Computed values

formula; space group; case; functional; result
cubic AlN; Fm-3m, cubic; Cr_Al center, 1 in 27; PBEsol+DMFT; "largest lasting magnetic moment of any d shell in the paramagnetic regime 2.897 Bohr magnetons; largest unscreened (instantaneous) d-shell local moment 3.084 Bohr magnetons"
MgCd3Zn2O6; Cm; Ni substituting for Zn (site 1 of 2), 1 in 4; r²SCAN; calculated gap between the highest occupied and lowest unoccupied levels 0.000 eV
IrRhGe4; I41/amd; (100) surface, 8.3 Å film; HSE03+SOC; vacuum work function 4.69 eV
scheelite-type BaMoO4; -; Cd_Mo center, 1 in 4; PBEsol; "net spin magnetization integrated over the cell 4 Bohr magnetons; highest spin magnetic moment among all atomic sites 0.754 Bohr magnetons"
hexagonal Y3PtIn5; P-62m, hexagonal; (10-10) facet, 12.8 Å film; PBEsol; DOS within ~0.2 eV of E_F 0.538 states/eV per atom
Ca2MgZn3; R-3m; -; r²SCAN+SOC; DOS within ~0.4 eV of E_F 0.547 states/eV per atom
tetragonal Pd3AgS4; P42/m, tetragonal; neutral S_i center, 32-atom cell; r²SCAN; displacement d_max of the most displaced host atom 1.835 Å
monoclinic W3GaAl3Ge2; C2, monoclinic; (0 0 1) facet, 20.0 Å film; r²SCAN; vacuum work function 4.40 eV
Hf3Se2; -; neutral V_Se center in a sheet, 20-atom cell; r²SCAN; "thickness between the outermost atoms 5.744 Å; avg. 1NN radial relaxation around the defect (+ outward, − inward) -0.036 Å; displacement d_max of the most displaced host atom 0.046 Å"
TiVMo2N4; P-6m2; (11-20) surface, 4.2 Å film; HSE06; DOS within ~0.2 eV of E_F 0.363 states/eV per atom
tetragonal ordered Mg0.25Hg0.25Zn0.5Se; I-42m, tetragonal; -; r²SCAN; "calculated largest gap near E_F 1.446 eV; calculated gap between the highest occupied and lowest unoccupied levels 1.446 eV"
rhombohedral Ca4IrO6; R-3c, rhombohedral; Hf_Ca center (6-fold site), 1 in 16; r²SCAN; "net spin magnetization integrated over the cell 1.999 Bohr magnetons; highest spin magnetic moment among all atomic sites 0.529 Bohr magnetons"